DFT results

* Ti4Cu (I4/m): r2SCAN meta-GGA ρ_calc 5.297 g/cm3, average nearest-neighbor distance 2.656 Å, cell parameter a 7.298 Å, c 3.002 Å, average Cu-site bond length (8 nearest neighbors) 2.656 Å
* BaSrCu4 (P6/mmm): r2SCAN meta-GGA ρ_calc 5.703 g/cm3, average nearest-neighbor distance 2.752 Å, cell parameter a 4.285 Å, c 8.775 Å, average Cu-site bond length (3 nearest neighbors) 2.474 Å
* KO₃ (P2₁, no. 4): r2SCAN meta-GGA ρ_calc 2.415 g/cm3, average nearest-neighbor distance 1.699 Å, cell parameter a 4.205 Å, b-axis lattice constant 5.279 Å, c 5.481 Å, cell angle beta (conventional cell) 100.1 deg
* BaPt₄O₈ (R-3m, no. 166): r2SCAN meta-GGA ρ_calc 8.254 g/cm3, average nearest-neighbor distance 2.090 Å, cell parameter a 6.408 Å, c 17.75 Å, average Pt-site bond length (6 nearest neighbors) 2.079 Å